Computed values

When a V_Ge[0] center (site 8 of 8) in monoclinic SnSi3Ge4 in Cm, #8 (48-atom cell) is calculated with vdW-DF-cx, the total magnetic moment per cell is 0.002 μ_B and the maximum site-projected spin moment is 0.000 μ_B.
We ran DFT (PBE) on the orthorhombic HfSnS4(110) surface in Imma, #74 (5.1 Å film) and found that its ionization energy is 6.0 eV.
We ran DFT (PBEsol) on a 2D form of monoclinic WMoS2Se2 in Cm, #8 (2 layers) and found that its E_vac − E_CBM is 4.1 eV.
When orthorhombic CoNiRuSi6 in Imm2, #44 is calculated with DFT (PBEsol), the D(E) averaged from about 0.4 eV below to about 0.4 eV above EF is 0.353 states/eV per atom.
Measurements on SnO (P4/nmm) find an electron affinity of 3.8 eV (printed film about 4 nm thick, UPS). We ran PBE+D3(BJ) on a 2D form of alpha-SnO (4 layers) and found that its E_vac − E_CBM is 3.9 eV.
When the (11-20) surface of Cd2SSe in P3m1 (6.3 Å film) is calculated with DFT-LDA, the E_vac − E_CBM is 4.2 eV.
When the tetragonal K2MgH2F2(001) surface in I4/mmm, #139 (13.3 Å film) is calculated with PBE+D3(BJ), the E_surf is 0.3 J/m².
Experimentally, Ge (diamond cubic, Fd-3m) has a vacancy formation energy of 2 eV (approximate, charged vacancies, quenching). We ran DFT (PBEsol) on a V_Ge[0] center in Ge-IV (32-atom cell, from the pure elements) and found that its formation energy is 1.0 eV.
When rhombohedral Hg5SSe2Te2 in R3m, #160 is calculated with DFT (PBEsol), the a-axis length is 4.406 Å, the lattice constant c is 54.06 Å, the D_calc is 7.938 g/cm³, the mean NN distance is 2.667 Å and the min. internuclear distance is 2.552 Å.
In experiments on SiO2 (phase not stated), the electron affinity is 0.9 eV. When the α-cristobalite SiO2(001) surface in P4_12_12, #92 (8.6 Å film) is calculated with DFT-LDA, the E_vac − E_CBM is 4.6 eV.
As measured, SnS2 (P-3m1) has an ionisation energy of 6.44 eV (single crystal, 300 K, slight surface contamination, possible band bending, XPS). We ran PBE+D3(BJ) on a 2D form of 2H-SnS2 in P-3m1, #164 (1 layer) and found that its ionization energy is 6.8 eV.
In the lab, InTe (tetragonal, I4/mcm) shows a hole mass of 0.26 m_e. We ran PBE+D3 on rhombohedral InTe in R3m, #160 (remark: doubtful: the gap is so narrow that the bands may be inverted) and found that its hole effective mass (harmonic mean over directions) is 0.070 m_e.
We ran r2SCAN meta-GGA on a V_O[0] center in cubic WO3 in Pm-3m, #221 (32-atom cell, W-rich) (remark: doubtful: it includes the strain energy of another functional's geometry) and found that its formation energy is 0.6 eV.
When monoclinic Ni3Al2Sb2 in Cm, #8 is calculated with DFT (PBE), the lowest zone-centre optic mode frequency (negative when imaginary) is 106.8 cm⁻¹.
When a (10-10)-cut slab of GaAl (about 8 Å thick ({211} on the underlying cubic axes), with In for the outermost Al) is calculated with DFT (PBEsol) (remark: doubtful), the D(E) averaged from about 0.2 eV below to about 0.2 eV above EF is 0.445 states/eV per atom.
When a neutral Sb-on-P antisite (site 3 of 3) in Ga5AlP3Sb3 in P3m1 (36-atom cell, from the pure elements) is calculated with PET-OMat-S (machine-learned potential), the formation energy is 0.3 eV.
We ran DFT (PBE) on the B2 ScAg(110) surface in Pm-3m, #221 (9.7 Å film) and found that its D(E) averaged from about 0.2 eV below to about 0.2 eV above EF is 1.115 states/eV per atom.
When TiSb2 in I4/mcm is calculated with DFT (PBE), the D(E) averaged from about 0.4 eV below to about 0.4 eV above EF is 0.403 states/eV per atom.
When N substituting for O (2-fold site) in TiO2 in Pnma (1 in 16) is calculated with DFT (PBEsol), the substitution energy is 5.3 eV.
When the orthorhombic In3PAsSb(100) surface in Imm2, #44 (4.4 Å film) is calculated with revPBE+D3(BJ), the ionization energy is 4.5 eV.
We ran PW91 on a V_O[0] center (next to 3 Mg and 1 Zn) in trigonal MgCaZnO3 in P3m1, #156 (24-atom cell, from the pure elements) and found that its formation energy is 5.4 eV.
When rhombohedral ScInGa2O6 in R3, #146 is calculated with DFT (PBE) (remark: doubtful), the hole effective mass (harmonic mean over directions) is 2.063 m_e.
We ran DFT (PBE) on the MnP-type NiSi(001) surface (11.2 Å film) and found that its mean NN distance is 2.283 Å, its vertical distance between the film's topmost and bottommost nuclei is 9.777 Å and its min. internuclear distance is 2.254 Å.
We ran DFT (PBEsol) on the trigonal Pb3SeTe2(10-10) surface in P-3m1, #164 (7.8 Å film) and found that its E_vac − E_CBM is 4.1 eV.
When a 2D form of monoclinic Sb4Se3S3 in P2/m, #10 (1 layer) is calculated with r2SCAN+rVV10, the ionization energy is 5.7 eV.
We ran DFT-LDA on a V_Sn[0] center (site 2 of 2) in orthorhombic HfSn2GeO8 in Cmm2, #35 (24-atom cell) and found that its mean outward NN displacement Δr around the defect is 0.151 Å and its largest displacement of a host atom is 0.374 Å.
When trigonal Ta2Sn2S6TeSe in P3m1, #156 is calculated with HSE03, the computed E_gap is 0.0 eV.
As measured, GeO2 (P3221) has a band gap of 6.6 eV (hexagonal, quartz type). When α-quartz GeO2 in P3221 is calculated with PBE0@PBE, the computed E_gap is 6.1 eV.
We ran MACE-MPA-0 (machine-learned potential) on orthorhombic CoNi2Cu in Pmm2, #25 and found that its Voigt–Reuss–Hill shear modulus is 85.07 GPa, its VRH-averaged elastic modulus E is 221.0 GPa, its ν (Hill average) is 0.299, its polycrystalline P-wave velocity is 5.776 km/s, its transverse acoustic velocity vT in polycrystalline form is 3.093 km/s and its ΘD (elastic) is 459.7 K.
When the monoclinic AuIn2Sn2(001) surface in C2/m, #12 (6.4 Å film) is calculated with WC, the vacuum work function is 4.2 eV.
When the tetragonal YOCl(100) surface in P4/nmm, #129 (5.9 Å film) is calculated with DFT-LDA, the E_vac − E_CBM is 3.4 eV.
When a 2D form of rhombohedral ZrNI in R-3m, #166 (2 layers) is calculated with optB88-vdW, the computed lowest direct band-gap energy E_dir is 1.851 eV.